Computed values

Compound	Space group	System	Theory	Remark	Electron affinity [eV]
CuTa2O6	P-1	(100) surface, 14.6 Å film	r2SCAN meta-GGA	not the ground state	4.97
Y₂SSeH₂	P-3m1	(11-20) slab, 9.4 Å slab	r2SCAN+rVV10	-	2.78